r2SCAN ΔSCF on HSE06 geometries predicts that a Si atom (bonded to 3 N at 1.79 to 1.97 Å; 0.0 Å from the defect's centre; 2.5 Å into the amorphous Si3N4 from the interface) at a Si dangling bond (backed by three N) (charge -1; 2.5 Å into the amorphous Si3N4 from the interface) in a stack of SiO2 on the Si3N4 substrate in model 2 (remark: atoms' shifts narrowly missed their lab check; one small model of the interface; the frozen core made Si's shifts 12% too large in test molecules) has a core-level Si 2p binding-energy shift (relative to the same atom without the defect) of -2.26 eV.
PBEsol with spin-orbit coupling predicts that an α-In2Se3-type Ga2S3 monolayer (relaxed from a polar start, fourfold metal below and sixfold above) (remark: not checked against measurements) has a valence band maximum relative to the vacuum above (at 0.31 of the way from Γ to M) of -6.782 eV and a conduction band minimum relative to the vacuum above (at Γ) of -5.032 eV.
PBEsol on rescaled r2SCAN geometries (VASP) gives Se_Si at the (4,4) quadruple Shockley stacking fault (4SSF) on (0001) in SiC (silicon carbide) (P6_3mc, No. 186) (4H polytype, Zhdanov numbers counted towards the Si face, charge 0, relative to its cubic site in the bulk) (remark: not checked against measurements; a lower structure may be missing) a site energy (0.9 Å from the fault's middle towards the anion face, in hexagonal stacking) of 0.277 eV and a site energy (1.6 Å from the fault's middle towards the cation face, in cubic stacking) of -0.038 eV.
RPBE predicts that an ordered alloy with Sc on 1 of 6 Ga sites in GaN (P63mc) (wurtzite structure, neutral Ga5ScN6 cell of symmetry P31m, in tension along [0001], other stresses relaxed) (remark: not checked against measurements; earlier instabilities weren't tested) has an ideal tensile strength (first peak of the true stress) of 22.9 GPa, an engineering tensile strain at the peak stress of 12.5 % and a change in the ideal tensile strength from the pure host's of -12.2 %.
detailed balance with unit sticking on RPBE//rev-vdW-DF2 predicts that adsorbed cyclo[CH2CH2CH2CH2CH2CH2CHCH] on the Si-terminated PtSi(011) surface (axes b < a < c) (remark: the same calculation in rev-vdW-DF2 missed its lab check on binding energies) has a log10 of the desorption rate constant in s⁻¹ (200 °C) of 9.4, a log10 of the desorption rate constant in s⁻¹ (300 °C) of 11.0 and a log10 of the desorption rate constant in s⁻¹ (400 °C) of 12.1.
transition-state theory on optB88-vdW//r2SCAN+rVV10 gives the reaction MoCl5 → MoCl4* + Cl* at a full inhibitor layer of (dimethylamino)trimethylsilane (bound by SiMe3(NMe2) → SiC5H14N* + ½ H2; 1.9 per nm²) on clean (0001) surface of ruthenium (1.57 nm² cell, gas at 10 Pa) (remark: not checked against measurements; the inhibitors move aside, over an unknown barrier; the product can fall back, so it assumes a further step that takes 1 s; with estimated vibrations) a log10 of the net rate per site in s⁻¹, ignoring competing reactions (250 °C) of 2.2, a log10 of the net rate per site in s⁻¹, ignoring competing reactions (400 °C) of 1.9 and a log10 of the net rate per site in s⁻¹, ignoring competing reactions (550 °C) of 1.6.
HSE06//r2SCAN+rVV10 gives the reaction O(surface) + F2(g) → 2 F(surface) + 1/2 O2(g) on rearranged form of fluorinated β-Ga2O3(010), with terminal F and bridging F, after replacing 0.7 O per nm² by 2 F each (1.37 nm² cell) (remark: not checked against measurements) a mean reaction energy (from zero up to this coverage) of -3.65 eV.
ωB97M-V/C-PCM//B3LYP-D4 with no outer waters gives the aqueous equilibrium [Ga(H2O)6]³⁺ + C5H7O2⁻ ⇌ [Ga(C5H7O2)(H2O)4]²⁺ + 2 H2O (ligand, in any protonation state: acetylacetonate) (remark: the same calculation in ωB97M-V/SMD missed its lab check) a log10 of the binding constant at 25 °C of 34.4.